BLYP gives a neutral Nb vacancy (next to 4 Ge, 2 Nb, 4 Si and 2 Ti) in ordered TiNbSi1.25Ge0.75 (Pm, No. 6) (32-atom cell, from the pure elements) (remark: doubtful: it includes the strain energy of another functional's geometry) a formation energy of 0.6 eV.

DFT-HSE06 predicts that a neutral Mg vacancy (next to 10 Mg and 2 Y) in Mg14YSn (P-6m2, No. 187) (32-atom cell, from the pure elements) (remark: doubtful: it includes the strain energy of another functional's geometry) has a formation energy of 1.2 eV.

DFT-r2SCAN gives a neutral Ge vacancy (site 3 of 4) in Rh3IrGe4 (Pm, No. 6) (32-atom cell, from the pure elements) a formation energy of 3.1 eV.

DFT-r2SCAN predicts that a neutral Hf vacancy (site 1 of 2) in ScHf4N5 (R-3m, No. 166) (30-atom cell, from the pure elements) has a formation energy of 1.7 eV.